Computed values

Crystal & Symmetry & Case & Method & Remark & Result \\
\hline
polar Pca2₁ phase of HfO$_{2}$ with 6.25 cat.% Si & - & (111) film with ε$_{xx}$ = ε$_{yy}$ = -1% in the film plane, one quasirandom Hf$_{30}$Si$_{2}$O$_{64}$ supercell, monodomain, index 1 for the long axis, index 3 for the polarization direction relative to fluorite & r2SCAN+rVV10 & - & clamped-ion piezoelectric constant e33 0.52 C/m²; internal-strain part of the piezoelectric constant e33 -2.20 C/m²; clamped-ion elastic constant C33 485 GPa \\
Gd/Ga co-doped ZrO$_{2}$ (6.25/6.25 cat.%, antipolar o-phase, Pbca) with 3.12% of its O sites vacant for charge balance & - & fully relaxed, single Zr$_{28}$Gd$_{2}$Ga$_{2}$O$_{62}$ SQS & r2SCAN+rVV10 & - & effective coordination number of Gd 6.7; mean bond length of Gd 2.316 Å; effective coordination number of Zr 6.6; mean bond length of Zr 2.142 Å; effective coordination number of Ga 5.4; mean bond length of Ga 1.990 Å \\
Ru(0001)/amorphous SiO$_{2}$/Ru(0001) with an excess of 1.1 O atoms nm⁻² & - & O atom (bonded to 2 Si at 1.64 to 1.65 Å with an angle of 129°; 3.2 Å into the amorphous SiO2 from the electrode's outer plane) in a stack & LAK ΔSCF on r2SCAN geometries & atoms' shifts narrowly missed their lab check; one small model of the interface; the shift's zero is unsure by a few tenths of an eV & core-level O 1s binding-energy shift (relative to the mean line 3 to 5.5 Å from the metal in the amorphous SiO2) -0.64 eV \\
zinc blende InAs & F-43m, no. 216 & indium-site zinc, q = -1, n$_{def}$ = 1 × 10²⁰ cm⁻³, no scattering by free carriers & HSE06 (partly with r2SCAN force constants) + T-matrix and Boltzmann transport & the same calculation in r2SCAN missed its lab check on dopants that give free carriers; the defect's scattering is probably a little low; the change in the bonds probably reaches beyond the atoms calculated & mean phonon-defect scattering rate (0.5 THz) 0.017 ns⁻¹; mean phonon-defect scattering rate (1 THz) 0.43 ns⁻¹; mean phonon-defect scattering rate (1.5 THz) 6.1 ns⁻¹; mean phonon-defect scattering rate (2 THz) 23 ns⁻¹ \\
YAG (Y$_{3}$Al$_{5}$O$_{12}$) & Ia-3d, no. 230 & yttrium-site zirconium & DD-RSH-CAM & - & distance from the Zr atom to its nearest neighbour, O (charge +1) 2.17 Å; displacement of the Zr atom from the lattice site (charge +1) 0.00 Å; distance from the Zr atom to its nearest neighbour, O (charge 0) 2.26 Å; displacement of the Zr atom from the lattice site (charge 0) 0.00 Å; distance from the Zr atom to its nearest neighbour, O (charge -1) 2.24 Å; displacement of the Zr atom from the lattice site (charge -1) 0.19 Å \\
Ta(NMe2)5 adsorbed on α-cristobalite SiO2(101) with 4.9 single silanols per nm² & - & molecular adsorption, coverage 0.61 nm⁻² & RPBE-D3//r2SCAN+rVV10 & the same calculation in r2SCAN+rVV10 missed its lab check; at best metastable, as a reacted form is lower in r2SCAN+rVV10 & adsorption energy (negative if bound) -0.86 eV \\
clean (0001) facet of Ru & - & H2O adsorbed on a full inhibitor layer of HCOOH (bound by HCOOH → CHO2* + ½ H2; 7.6 per nm²), cell footprint 1.57 nm² & transition-state theory on rev-vdW-DF2//r2SCAN+rVV10 & r2SCAN+rVV10 missed its lab check on layers' densities and losses & Arrhenius activation energy of molecular desorption (250 °C) 0.73 eV; log10 of the rate constant of molecular desorption in s⁻¹ (150 °C) 8.6; log10 of the rate constant of molecular desorption in s⁻¹ (250 °C) 10.3; log10 of the rate constant of molecular desorption in s⁻¹ (350 °C) 11.4; log10 of the rate constant of molecular desorption in s⁻¹ (450 °C) 12.2 \\
amorphous phase of In-Ga-Zn-O with 10:1:1 cation stoichiometry & - & O atom (bonded to 2 In and 2 Zn; 3.10 Å from the defect) at interstitial H (charge +1; as a hydroxyl; nearest metals Zn at 2.4 Å, In at 2.6 Å, Ga at 2.6 Å, In at 2.7 Å and In at 2.8 Å) & HSE06 on r2SCAN geometries & such values missed their lab check; a learned potential made the glass & quadrupole coupling C_Q of ¹⁷O 3.06 MHz \\
the gas-phase reaction Sc(MeCp)3 → Sc(MeCp)2 + MeCp & - & - & a collision-limit estimate on r2SCAN-D4//PBE0-D3(BJ) with Lindemann falloff & not checked against measurements & log10 of an upper bound on the rate constant in s⁻¹ (300 °C, in 100 Pa of N2) -4.7 \\
gaseous SiBrI3 & - & name: bromotriiodosilane & ωB97X-D3(BJ) & - & zero-point energy 0.127 eV; lowest harmonic wavenumber 65 cm-1; highest harmonic wavenumber 490 cm-1 \\
amorphous phase of In-Ga-Zn-O with 4:1:1 cation stoichiometry & - & O atom (bonded to 4 In; 3.05 Å from the defect) at an O vacancy (charge 0; the missing O was bonded to 3 In and 1 Zn; nearest metals In at 1.7 Å, In at 2.1 Å, Zn at 2.3 Å, In at 2.4 Å and Zn at 3.3 Å) & r²SCAN & not checked against measurements; a learned potential made the glass; it may ionize in a larger cell; with the core hole its sign may differ & initial-state O 1s binding-energy shift (relative to its element's mean in the defect-free film) 0.06 eV; initial-state O 1s binding-energy shift (relative to the same atom without the defect) -0.13 eV \\
amorphous In-Ga-Zn oxide (In:Ga:Zn = 2:1:3) & - & 11 O atoms (those within 4 Å of the defect) at an O vacancy holding one H (charge +1; as H on metal; the missing O was bonded to 2 In, 1 Ga and 1 Zn; nearest metals In at 2.1 Å, In at 2.3 Å, Ga at 2.3 Å, Zn at 3.0 Å and Zn at 3.4 Å) & r²SCAN & not checked against measurements; a learned potential made the glass; without the cell's charged background, about 0.2 eV higher per unit of positive charge & mean initial-state O 1s binding-energy shift (relative to the same atoms without the defect) 0.10 eV \\
amorphous InGaZnO4 of low density (5.24 g/cm³) & - & Ga atom (bonded to 4 O; 2.59 Å from the defect) at an O vacancy (charge +2; the missing O was bonded to 2 Ga and 1 Zn; nearest metals Ga at 2.2 Å, Zn at 2.3 Å, Ga at 2.6 Å, Zn at 3.0 Å and Ga at 3.3 Å) & HSE06 on r2SCAN geometries & such values missed their lab check; a learned potential made the glass; the structure isn't a minimum in HSE06; includes a lasting rearrangement of the glass & quadrupole coupling C_Q of ⁷¹Ga 35.7 MHz \\
MoO$_{2}$I$_{2}$* → MoOI$_{2}$* + O* on Mo(110) & - & - & optB88-vdW//rev-vdW-DF2 & the same calculation in rev-vdW-DF2 missed its lab check; it probably has a faster way to split & activation barrier from the adsorbed reactant 0.40 eV; energy of the transition state relative to the gas-phase reactant -5.74 eV \\
gas-phase reaction Al(CH3CH(CH2)CH3)I2 → AlHI2 + CH3C(CH2)CH3 & - & - & optB88-vdW//PBE0-D3(BJ) & the same calculation in ωB97M-V missed its lab check & reaction enthalpy at 298 K 103.2 kJ/mol \\
gas-phase reaction RuCl4 → RuCl3 + Cl & - & - & CCSD(T)//PBE0-D3(BJ) & not checked against measurements; a ground state's spin is unsure; the program warned about an electronic state & reaction enthalpy at 298 K 246.8 kJ/mol \\
Si(001)-supported HfO$_{2}$/SiO$_{2}$ containing Al dopants & - & model's only O atom bonded to two Hf, one Al and one Si in the amorphous HfO2 in a stack & PBEsol on HSE06 geometries & atoms' shifts narrowly missed their lab check; one small model of the interface; includes this model's interface dipole & initial-state O 1s binding-energy shift (relative to the mean line inside the amorphous SiO2 on the channel's upper face) 1.52 eV \\
hafnon (HfSiO$_{4}$) & - & silicon monovacancy, lowest-energy configuration for each charge state & HSE06 & the supercell may bias an open shell's anisotropy; not checked against measurements & slope of the formation energy with tensile biaxial strain in the (001) plane (charge -1, Fermi level at the valence band top) -116 meV/%; slope of the formation energy with tensile strain under uniaxial stress along [100] (charge -1, Fermi level at the valence band top, minimum over orientations) -64 meV/%; slope of the formation energy with tensile strain under uniaxial stress along [100] (charge -1, Fermi level at the valence band top, maximum over orientations) -46 meV/% \\
the aqueous cleavage of the Ta-O bond of TaO(OH)2-OTaO(OH)2 (a cluster model of Ta2O5) by HF with H3O⁺ & - & 3 further explicit waters, etchant at 1 mol/L, its parts already together, a path on which the metal first binds the new group & LC-ωPBE-D3(BJ)/SMD//B3LYP-D4 & this method missed its lab check; the metal has fewer neighbors than in many solids, so may react far more easily than its film; the metal may hold too few waters; ωB97M-V's barriers on metals are below measured ones; forms with a further bridge, which can be much lower, were left out & Gibbs energy barrier at 25 °C (largest rise from the reactants or any minimum reached first) 72.5 kJ/mol; log10 of the Eyring rate per bond in s⁻¹ (25 °C, 1 mol/L of preassociated etchant) 0.1 \\
AlAs(110) clean surface & - & reaction Te (adatom) + As (top layer) → Te (top layer) + As (adatom) (an adatom's exchange into the top layer), cell cross-section 1.36 nm² parallel to the surface & r2SCAN+rVV10 & not checked against measurements; a spin crossing wasn't calculated; its electronic state is in doubt & activation barrier 1.16 eV; reverse barrier 1.13 eV \\
AuAl$_{2}$ & Fm-3m, no. 225 & CaF2-type, under uniaxial tensile stress along [110] & r²SCAN & - & transverse strain (along [001], at 15% tensile strain) -5.2 %; transverse strain (along [001], at 17.5% tensile strain) -5.8 %; transverse strain (along [001], at 20% tensile strain) -6.2 %; transverse strain (along [001], at 22.5% tensile strain) -6.5 %; transverse strain (along [001], at 25% tensile strain) -6.5 % \\
AuTlSb & Pna21 & r2SCAN structure, axes c < a < b & r²SCAN & without dispersion, so weakly bound layers or chains may lie too far apart & product ρλ of resistivity and mean free path (constant mean free path, along a) 96.6 ×10⁻¹⁶ Ω m²; product ρλ of resistivity and mean free path (constant mean free path, along b) 45.7 ×10⁻¹⁶ Ω m²; product ρλ of resistivity and mean free path (constant mean free path, along c) 79.0 ×10⁻¹⁶ Ω m²; product ρλ of resistivity and mean free path (constant mean free path, from the conductivity's mean over directions) 66.8 ×10⁻¹⁶ Ω m² \\
bcc W(110) / one sheet of h-BN / bcc W(110) junction & - & bottom-up order, 7:9:7 commensurate surface cells, strain magnitude ≤ 1.6%, twist of 6° then 6° between successive close-packed rows, sheet zigzag rows taken as its close-packed rows & r2SCAN + Landauer transport & this method missed its lab check on sharp joins of pure metals; an idealized interface; a layer is distorted or partly rebuilt & specific resistance 7.45 fΩ m²; mean electron reflection probability 86.0 %; Landauer conductance per area 0.1155 ×10¹⁵ S/m² \\
Ca-substituted polar orthorhombic Hf$_{0.5}$Zr$_{0.5}$O$_{2}$ with Ca on 3.12% of cation sites and 1.56% of the O sites vacant to compensate it & - & Zr$_{16}$Hf$_{15}$CaO$_{63}$ SQS supercell, one configuration, matched to the polar phase's (111) plane at +2% biaxial strain, own lowest-energy orientation & HSE06 on r2SCAN+rVV10 geometries & not checked against measurements & energy relative to the polar Pca21 film 0.0 meV per formula unit \\